First-principles data

When CoLa<sub>2</sub>Ni<sub>3</sub>P<sub>4</sub> (space group P-4m2) is calculated with r2SCAN, the shear modulus is 82.1 GPa, the Young's modulus is 205 GPa, the Poisson ratio is 0.25, the density is 6.85 g/cm³, the hydrostatic bulk modulus is 135 GPa and the universal anisotropy index is 0.25.
We ran r2SCAN on N<sub>2</sub>W (space group Fd-3m) and found that its electron effective mass is 0.21 m_e.
When Ag<sub>9</sub>Au<sub>2</sub>La<sub>3</sub> (space group Immm) is calculated with r2SCAN, the reflectance (450 nm) is 48 %, the reflectance (550 nm) is 60 %, the reflectance (633 nm) is 64 % and the reflectance (650 nm) is 64 %.
We ran r2SCAN on BaCa<sub>2</sub>F<sub>8</sub> (space group C2/m) and found that its quadrupole coupling size (Ca) is 3.14 MHz and its highest NQR line (Ca) is 0.664 MHz.
When C<sub>15</sub>H<sub>7</sub>NO<sub>3</sub> (space group P2<sub>1</sub>) is calculated with r²SCAN+rVV10, the nearest neighbours (H–N) is 1.03 Å, the nearest neighbours (C–H) is 1.08 Å, the nearest neighbours (C–O) is 1.21 Å and the nearest neighbours (C–C) is 1.36 Å.
We ran r²SCAN+U on F<sub>19</sub>Fe<sub>10</sub>O (space group Amm2) and found that its nearest neighbours (Fe–O) is 1.94 Å and its nearest neighbours (Fe–F) is 1.98 Å.
We ran r2SCAN on AmNbO<sub>6</sub>Ra<sub>2</sub> (space group Fm-3m) and found that its magnetisation is 0.43 T.
When Co<sub>2</sub>S<sub>6</sub>Ta<sub>9</sub> (space group P-62m) is calculated with r2SCAN, the magnetic moment is 0.00 μB/atom.